Simulation summary

Compound, Space group, System, Functional, Remark, Computed HOMO-LUMO gap [eV]
Zr3N2O3, Cmc21, "C_N defect (4-fold site), 25% C doping", DFT-PBEsol, doubtful, 0.272
Mg3Zn2O5, Immm, "As substituting for O (site 1 of 3), 20% As", DFT-PBEsol, -, 0.000
Sn3TiS7Se, -, "Sb_Sn defect (next to 5 S and 1 Se) in a sheet, 16.7% Sb doping", DFT (LDA), -, 0.000
ScInYN3, P-3m1, "C substituting for N (next to 6 In), 16.7% C", DFT-PBE, -, 0.000